Computed values

Within r2SCAN+rVV10, the tetragonal Au5Ag4Ge (110) surface (space group P4/mmm) (8.2 Å film) is found to have an E_vac − EF of 4.7 eV.